crystal  symmetry  system  method  remark  result
TaN (tantalum(III) nitride)  P-6m2  chlorine interstitial migration, parallel to [001], the direction of highest diffusivity, in 1 bar HCl + 1 bar H2, treated as a dilute solid solution with no compound phases, at equilibrium Cl replaces one N and pushes it off its site  PBEsol + harmonic transition-state theory on rescaled r2SCAN geometries and vibrations  not checked against measurements; the small cell strains the interstitial, raising its energy; the small cell strains the saddle, raising its energy; a lower path may have been missed; reaching this path from the most stable site may cost more  log10 of the permeability in atoms/(m s) (100 °C) -164.0; log10 of the permeability in atoms/(m s) (400 °C) -83.3; log10 of the permeability in atoms/(m s) (800 °C) -45.9
W  Pm-3n  S migration by the interstitial mechanism, under 1 bar of S2, as if the solution stayed dilute and no compound formed  r2SCAN+rVV10 + harmonic transition-state theory on rescaled r2SCAN geometries and vibrations  not checked against measurements  log10 of the permeability in atoms/(m s) (100 °C) -38.9; log10 of the permeability in atoms/(m s) (400 °C) -13.8; log10 of the permeability in atoms/(m s) (800 °C) -2.2
TiAl3 (titanium trialuminide)  I4/mmm  phosphorus interstitial migration, kick-out path with P replacing lattice Al, fastest axis [001], P2 pressure of 1 bar, dilute limit, compound formation neglected  RPBE + harmonic transition-state theory on rescaled r2SCAN geometries and vibrations  not checked against measurements  log10 of the permeability in atoms/(m s) (100 °C) -9.4; log10 of the permeability in atoms/(m s) (400 °C) 2.9; log10 of the permeability in atoms/(m s) (800 °C) 8.7
TaSi2 (tantalum disilicide)  P6222  boron interstitial migration, along the fastest axis, parallel to the (001) plane, B2H6 and H2 partial pressures of 1 bar each, dilute-solution approximation, compound formation neglected  PBEsol + harmonic transition-state theory on rescaled r2SCAN geometries and vibrations  not checked against measurements  log10 of the permeability in atoms/(m s) (100 °C) -18.6; log10 of the permeability in atoms/(m s) (400 °C) 2.1; log10 of the permeability in atoms/(m s) (800 °C) 11.8
Ta4N5  I4/m  O migration by the interstitial mechanism, in the fastest direction, along [001], under 1 bar of O2, as if the solution stayed dilute and no compound formed  RPBE + harmonic transition-state theory on rescaled r2SCAN geometries and vibrations  not checked against measurements  log10 of the permeability in atoms/(m s) (100 °C) -22.2; log10 of the permeability in atoms/(m s) (400 °C) -4.5; log10 of the permeability in atoms/(m s) (800 °C) 3.8
CoSi2 (cobalt disilicide)  Fm-3m  argon interstitial migration, ground state Ar on a Co site with the Co atom pushed out, 1 bar Ar, dilute limit, no compound formation  RPBE + harmonic transition-state theory on rescaled r2SCAN geometries and vibrations  not checked against measurements; the small cell strains the saddle, raising its energy; one saddle of the network is mostly a move of host atoms, with an assumed prefactor; an unconverged hop may be higher; a lower path may have been missed  log10 of the permeability in atoms/(m s) (100 °C) -122.5; log10 of the permeability in atoms/(m s) (400 °C) -60.8; log10 of the permeability in atoms/(m s) (800 °C) -32.1
Ni2Al3  P-3m1  phosphorus interstitial migration, P replacing Al at rest, the Al atom expelled, fastest in-plane direction of (001), under 1 bar of P2 gas, ideal dilute solution, no compound phase  PBEsol + harmonic transition-state theory on rescaled r2SCAN geometries and vibrations  not checked against measurements; one saddle of the network is mostly a move of host atoms, with an assumed prefactor; beyond the dilute limit, so only a formal value  log10 of the permeability in atoms/(m s) (100 °C) 12.8; log10 of the permeability in atoms/(m s) (400 °C) 15.1
TiAlN2  I41/amd  bromine interstitial migration, Br replacing N at rest, the N atom expelled, fastest in-plane direction of (001), 1 bar HBr + 1 bar H2, ideal dilute solution, no compound phase  RPBE + harmonic transition-state theory on rescaled r2SCAN geometries and vibrations  not checked against measurements; the small cell strains the interstitial, raising its energy; the small cell strains the saddle, raising its energy; one saddle of the network is mostly a move of host atoms, with an assumed prefactor; a lower path may have been missed  log10 of the permeability in atoms/(m s) (100 °C) -168.9; log10 of the permeability in atoms/(m s) (400 °C) -86.5; log10 of the permeability in atoms/(m s) (800 °C) -48.2
Pd2Si (dipalladium silicide)  P-62m  chlorine interstitial migration, fastest direction, weakly anisotropic, Cl kicking out Pd, p_Cl2 = 1 bar, dilute-solution limit without compound formation  r2SCAN + harmonic transition-state theory  not checked against measurements; the whole cell distorts at a saddle, so it may depend much on the cell's size; the small cell strains the saddle, raising its energy; the barrier within one plane is at rougher settings; one hop wasn't confirmed by a DFT saddle, so a barrier may be higher; a lower path may have been missed  log10 of the permeability in atoms/(m s) (100 °C) -40.3; log10 of the permeability in atoms/(m s) (400 °C) -14.5; log10 of the permeability in atoms/(m s) (800 °C) -2.2
Ni3Al (trinickel aluminide)  Pm-3m  sulfur interstitial migration, in 1 bar H2S + 1 bar H2, dilute limit assumed, compound phases excluded  r2SCAN + harmonic transition-state theory  not checked against measurements; run without spin, though r2SCAN would give the crystal moments  log10 of the permeability in atoms/(m s) (100 °C) -23.2; log10 of the permeability in atoms/(m s) (400 °C) -3.9; log10 of the permeability in atoms/(m s) (800 °C) 5.2
HfN  Fm-3m  Br migration by the interstitial mechanism, at rest Br takes a site of N and pushes that atom out, under 1 bar each of HBr and H2, as if the solution stayed dilute and no compound formed  RPBE + harmonic transition-state theory on rescaled r2SCAN geometries and vibrations  not checked against measurements; the small cell strains the interstitial, raising its energy; the small cell strains the saddle, raising its energy  log10 of the permeability in atoms/(m s) (100 °C) -156.0; log10 of the permeability in atoms/(m s) (400 °C) -79.1; log10 of the permeability in atoms/(m s) (800 °C) -43.3
WN (tungsten mononitride)  Pm-3m  carbon interstitial migration, C kicks out N and occupies its site during migration, P_CH4 = P_H2 = 1 bar, extrapolated from infinite dilution, ignoring compound phases  r2SCAN + harmonic transition-state theory  not checked against measurements; a lower path may have been missed; reaching this path from the most stable site may cost more  log10 of the permeability in atoms/(m s) (100 °C) -63.8; log10 of the permeability in atoms/(m s) (400 °C) -22.8
Ta5N6  P63/mcm  carbon interstitial migration, C replacing N at rest, the N atom expelled, fastest in-plane direction of (001), 1 bar CH4 + 1 bar H2, ideal dilute solution, no compound phase  r2SCAN+rVV10 + harmonic transition-state theory on rescaled r2SCAN geometries and vibrations  not checked against measurements; the real crystal is probably full of vacancies, unlike this ideal one  log10 of the permeability in atoms/(m s) (100 °C) -77.7; log10 of the permeability in atoms/(m s) (400 °C) -30.4; log10 of the permeability in atoms/(m s) (800 °C) -8.2
Ni3Si (trinickel silicide)  Pm-3m  sulfur interstitial migration, S2 pressure of 1 bar, dilute limit assumed, compound phases excluded  PBEsol + harmonic transition-state theory on rescaled r2SCAN geometries and vibrations  not checked against measurements; the small cell strains the interstitial, raising its energy; the small cell strains the saddle, raising its energy; one hop wasn't confirmed by a DFT saddle, so a barrier may be higher  log10 of the permeability in atoms/(m s) (100 °C) -31.2; log10 of the permeability in atoms/(m s) (400 °C) -9.4; log10 of the permeability in atoms/(m s) (800 °C) 0.6
RuAl (ruthenium monoaluminide)  Pm-3m  iodine interstitial migration, resting configuration: I substitutes for Al and expels it, in I2 gas at 1 bar, ideal dilute solution without compound formation  r2SCAN+rVV10 + harmonic transition-state theory on rescaled r2SCAN geometries and vibrations  not checked against measurements; the lowest interstitial has a host atom off its site, which may take a high barrier to reach; the small cell strains the interstitial, raising its energy; the small cell strains the saddle, raising its energy; reaching this path from the most stable site may cost more  log10 of the permeability in atoms/(m s) (100 °C) -116.1; log10 of the permeability in atoms/(m s) (400 °C) -56.5; log10 of the permeability in atoms/(m s) (800 °C) -28.8
WSi2 (tungsten silicide)  I4/mmm  fluorine interstitial migration, along the fastest axis, parallel to the (001) plane, HF and H2 partial pressures of 1 bar each, dilute-solution approximation, compound formation neglected  PBEsol + harmonic transition-state theory on rescaled r2SCAN geometries and vibrations  not checked against measurements  log10 of the permeability in atoms/(m s) (100 °C) -62.5; log10 of the permeability in atoms/(m s) (400 °C) -26.8; log10 of the permeability in atoms/(m s) (800 °C) -10.1
Ta (elemental tantalum)  Im-3m  sulfur interstitial migration, S2 pressure of 1 bar, dilute limit assumed, compound phases excluded  RPBE + harmonic transition-state theory on rescaled r2SCAN geometries and vibrations  not checked against measurements  log10 of the permeability in atoms/(m s) (800 °C) 14.1
Fe (elemental iron)  Im-3m  boron interstitial migration, ferromagnetic, B2H6 and H2 partial pressures of 1 bar each, assuming a dilute solution and no compound formation  PBEsol + harmonic transition-state theory on rescaled RPBE geometries and vibrations  the same calculation in RPBE missed its lab check on diffusivities  log10 of the permeability in atoms/(m s) (100 °C) 7.1
Ti2AlN  P63/mmc  fluorine interstitial migration, direction of highest diffusivity, in the (001) plane, exposed to F2 at 1 bar, treated as a dilute solid solution with no compound precipitation  RPBE + harmonic transition-state theory on rescaled r2SCAN geometries and vibrations  not checked against measurements; one saddle of the network is mostly a move of host atoms, with an assumed prefactor; beyond the dilute limit, so only a formal value  log10 of the permeability in atoms/(m s) (100 °C) 31.0; log10 of the permeability in atoms/(m s) (400 °C) 25.3; log10 of the permeability in atoms/(m s) (800 °C) 22.7
NbAl3 (niobium trialuminide)  I4/mmm  sulfur interstitial migration, direction of maximum diffusivity, only weakly anisotropic, in 1 bar H2S + 1 bar H2, extrapolated from the dilute limit ignoring compound formation  r2SCAN+rVV10 + harmonic transition-state theory on rescaled r2SCAN geometries and vibrations  not checked against measurements; reaching this path from the most stable site may cost more  log10 of the permeability in atoms/(m s) (100 °C) -47.0; log10 of the permeability in atoms/(m s) (400 °C) -17.2; log10 of the permeability in atoms/(m s) (800 °C) -3.2
ZrC (zirconium(IV) carbide)  Fm-3m  fluorine interstitial migration, resting configuration: F substitutes for C and expels it, in F2 gas at 1 bar, ideal dilute solution without compound formation  r2SCAN+rVV10 + harmonic transition-state theory on rescaled r2SCAN geometries and vibrations  not checked against measurements; reaching this path from the most stable site may cost more; beyond the dilute limit, so only a formal value  log10 of the permeability in atoms/(m s) (100 °C) -13.0; log10 of the permeability in atoms/(m s) (400 °C) 0.9; log10 of the permeability in atoms/(m s) (800 °C) 7.4